Computed values

When one impact of a neutral 25 eV Kr atom on Si(100)-(2×1), with one Br on each dimer atom (incident along the normal, aimed at a point 0.1 Å from the highest Si atom, on a line that passes 0.77 Å from Br 2.1 Å above the top and 0.10 Å from Si at the top, slab at 0 K) is calculated with r2SCAN molecular dynamics (remark: one trajectory, not a mean), the final Ek(remaining atoms) at t = 641 fs is 3.56 eV, the final potential energy gain after 641 fs is 10.87 eV and the E_diss (damping into the surrounding solid, end of the 641 fs run) is 9.68 eV.